{"formula": "H_i in a-In-Sn-Zn-O (In:Sn:Zn = 1:1:1)", "case": "150-atom cell, configuration 1", "xc": "HSE06 (relaxed in HSE06)", "remark": "a learned potential made the glass; the activation energy is too high, to judge by measurements on In-Ga-Zn oxides", "percolation barrier for migration, referenced to the deepest site, charge +1 [eV]": 1.61}
{"formula": "H_i defect in amorphous Sn-Zn oxide, cation ratio Sn:Zn = 1:2", "case": "154-atom cell, configuration 4", "xc": "DD-PBE0", "remark": "a learned potential made the glass; the activation energy is too high, to judge by measurements on In-Ga-Zn oxides", "percolation barrier for migration, referenced to the deepest site, charge +1 [eV]": 1.05}
{"formula": "H_i in a-In-Ga-Zn-O (In:Ga:Zn = 2:2:1)", "case": "168-atom cell, configuration 8", "xc": "DFT (r2SCAN)", "remark": "a learned potential made the glass; the activation energy is too high, to judge by measurements", "percolation barrier for migration, referenced to the deepest site, charge +1 [eV]": 1.05}
{"formula": "H_i in a-In-Ga-Mg-O (In:Ga:Mg = 1:1:1)", "case": "154-atom cell, configuration 3", "xc": "DFT (r2SCAN)", "remark": "a learned potential made the glass; the activation energy is too high, to judge by measurements on In-Ga-Zn oxides", "percolation barrier for migration, referenced to the deepest site, charge +1 [eV]": 1.61}
{"formula": "H_i defect in amorphous In-W oxide, cation ratio In:W = 14:1", "case": "156-atom cell, configuration 2", "xc": "hybrid DFT (HSE06)", "remark": "a learned potential made the glass; the activation energy is too high, to judge by measurements on In-Ga-Zn oxides", "percolation barrier for migration, referenced to the deepest site, charge +1 [eV]": 1.05}
{"formula": "an O vacancy in amorphous In-Ga-Zn oxide (In:Ga:Zn = 5:1:6)", "case": "162-atom sample no. 2", "xc": "HISS", "remark": "a learned potential made the glass; not checked against measurements; corrected for the glass's own relaxation", "percolation barrier for migration, referenced to the deepest site, charge +2 [eV]": 1.46}
{"formula": "H_i in a-In-Si-Zn-O (In:Si:Zn = 3:1:2)", "case": "averaged over samples", "xc": "HSE06 (relaxed in HSE06)", "remark": "a learned potential made the glass; the activation energy is too high, to judge by measurements on In-Ga-Zn oxides", "percolation barrier for migration, referenced to the deepest site, charge +1 [eV]": 1.24}
{"formula": "interstitial H in amorphous In-Zn oxide (In:Zn = 1:2)", "case": "156-atom sample no. 3", "xc": "HSE06 (relaxed in HSE06)", "remark": "a learned potential made the glass; the activation energy is too high, to judge by measurements", "percolation barrier for migration, referenced to the deepest site, charge +1 [eV]": 1.30}